formula & symmetry & system & method & remark & result & experiment \\
\hline
AlGa$_{5}$As$_{2}$Sb$_{4}$ & C222 & - & PET-OMat-S (machine-learned potential) & - & formation energy per atom -0.2 eV/atom & - \\
In$_{2}$GaAlO$_{6}$ & R3 & - & MACE-MPA-0 (machine-learned potential) & - & formation energy per atom -2.1 eV/atom & - \\
NiAgCu$_{2}$ & P2$_{1}$/m & - & MACE-MPA-0 (machine-learned potential) & - & formation energy per atom 0.1 eV/atom & - \\
Pd$_{3}$Li & Pm$\bar{3}$m & (111) face, 6.7 Å film & DFT (PBE) & - & average nearest-neighbor distance ⟨d$_{NN}$⟩ 2.719 angstrom; distance between the top and bottom atomic planes of the slab 4.553 angstrom; separation of the closest pair of atoms 2.710 angstrom & - \\
VMoCo2Si2 & Pmn21 & - & PET-OMat-S (machine-learned potential) & without LO-TO splitting & maximum zone-center phonon frequency (no LO-TO splitting) 439 cm⁻¹ & - \\
Ta$_{5}$NbN$_{6}$ & P$\bar{6}$2m & (10$\bar{1}$0) face, 13.5 Å film & PET-MAD-S 1.6 (machine-learned potential) & - & surface energy γ 3.2 J m-2 & - \\
fluorite-type PtAl$_{2}$ & - & (111) face, 10.2 Å film & PET-OMat-S (machine-learned potential) & - & surface energy γ 1.1 J m-2 & - \\
L12 CeAl$_{3}$ & - & (111) face, 5.0 Å film & DFT (PBEsol) & - & surface energy γ 1.3 J m-2 & - \\
Si7C3Ge4 & Imm2 & Ga substituting for Si (site 6 of 7), 7.14% Ga & GFN1-xTB (tight binding) & - & N(E) within ~0.4 eV of E$_{F}$ 0.117 states/eV per atom & - \\
ZnO & F$\bar{4}$3m & V$_{Zn}^{0}$ defect, 32-atom cell, Zn-rich & PW91 & doubtful: it includes the strain energy of another functional's geometry & formation enthalpy 5.8 eV & - \\
MoW$_{3}$Te$_{8}$ & Pm & V$_{W}^{0}$ defect (site 1 of 3), 24-atom cell, from the pure elements & PBE+D3(BJ) & - & formation enthalpy 1.8 eV & - \\
ZrAlN2 & P-3m1 & - & PET-OMat-S (machine-learned potential) & - & average volume per atom 11 A^3/atom & - \\
HfTiGe2 & Amm2 & (010) surface, 3.8 Å film & DFT (LDA) & - & average nearest-neighbor distance ⟨d$_{NN}$⟩ 2.645 angstrom; distance between the top and bottom atomic planes of the slab 2.186 angstrom; separation of the closest pair of atoms 2.601 angstrom & - \\
SnGeSeTe & Pm & - & r2SCAN+rVV10 & - & bulk modulus B 27 GPa & - \\
Mo4S3Se5 & P3m1 & - & GFN1-xTB (tight binding) & doubtful: it relaxed to a cell whose proportions differ from the given one's by over 8% & calculated E$_{LUMO}$ − E$_{HOMO}$ 0.040 eV & - \\
Ti$_{2}$Pt$_{2}$GeSi & R3m & (11$\bar{2}$0) face, 4.2 Å film & r2SCANh & doubtful: the step to a band edge, which was taken from another method's bands, may not hold here & calculated E$_{g}$ (direct) 0.583 eV & - \\
In$_{2}$Al$_{3}$P$_{4}$As & Imm2 & - & DFT (PBEsol) & without LO-TO splitting & maximum zone-center phonon frequency (no LO-TO splitting) 434 cm⁻¹ & - \\
Al$_{3}$PAs$_{2}$ & Cc & (010) face, 11.9 Å film & revPBE & - & calculated E$_{g}$ (direct) 1.453 eV & - \\
Si$_{4}$Ge$_{3}$Sn & P1 & V$_{Ge}^{0}$ defect (next to 2 Ge and 2 Si), 32-atom cell & DFT (r2SCAN) & doubtful: a label or description may not fit the structure that was computed & calculated E$_{LUMO}$ − E$_{HOMO}$ 0.000 eV & - \\
Pt$_{3}$Te$_{3}$SeS$_{2}$ & R3 & - & PET-OMat-S (machine-learned potential) & - & average volume per atom 23 A^3/atom & - \\
Pt2GeSi & Pmn21 & (100) surface, 7.3 Å film & DFT (PBE) & doubtful: it includes the strain energy of another functional's geometry & surface energy γ 1.2 J m-2 & - \\
Ga$_{5}$P$_{4}$As & Cm & - & r2SCAN+rVV10 & - & calculated largest eigenvalue gap in the neighborhood of the Fermi level 1.575 eV; calculated E$_{LUMO}$ − E$_{HOMO}$ 1.575 eV & GaP0.8As0.2 (alloy, F-43m): band gap = 2.06 eV (polycrystal, indirect, photovoltaic and luminescence) \\
CoNi$_{2}$Al$_{3}$ & P$\bar{3}$m1 & (10$\bar{1}$0) face, 17.5 Å film & DFT (PBE) & doubtful: it includes the strain energy of another functional's geometry & surface energy γ 2.1 J m-2 & - \\
LaCoSi & P4/nmm & (100) face, 6.0 Å film & DFT (r2SCAN) & - & surface energy γ 1.3 J m-2 & - \\